Computed values

Q: What does hybrid DFT (HSE06) give for a random alloy of Cd0.629Zn0.371Se (F-43m)?
A: The calculated band-gap energy (incl. SOC) is 1.67 eV and the calculated bandgap bowing coefficient b is 0.39 eV.